purple plague (AuAl2) in Fm-3m, under biaxial strain of -0.5% in the (111) plane by HSE06 => theoretical band-gap energy 0.0 eV; vs experiment: unstrained AuAl2 (Fm-3m): band gap 0 eV (a metal, no gap)
ordered TaW0.5Mo0.5As2 in Amm2 by PET-OMat-S (machine-learned potential) => volume 17 A^3/atom
cadmium cyanamide (CdCN2) in R-3m, strained +3.6% in shear between [11-20] and [1-100] by PET-OMAD-S (machine-learned potential) => energy relative to the unstrained structure 1.477 meV atom⁻¹, shearing stress (τ) 1.003 GPa
RhAl3S6 in R-3, +1.6% uniaxial strain along [0001] by r2SCAN => volume 18 A^3/atom
TaAl2 in P6_222, at 10 GPa by HSE06 (remark: without LO-TO splitting) => highest-frequency Γ mode without LO–TO splitting 391 cm⁻¹
LiBeAs in P6_3/mmc by r2SCAN => mean κ_lat (T = 300 K) 4.471 W/m·K, basal-plane (⊥ c) lattice thermal conductivity at T = 300 K 5.901 W/m·K, orientation-averaged phonon thermal conductivity at 300 K for isotopically pure material 4.491 W/m·K
MgCu5 in Cmmm by EAM (force field) (remark: doubtful: it relaxed to a cell whose proportions differ from the given one's by over 8%) => bulk modulus B_0 108 GPa
FePdCu2 in P4mm by MACE-MPA-0 (machine-learned potential) (remark: without LO-TO splitting) => highest-frequency Γ mode without LO–TO splitting 228 cm⁻¹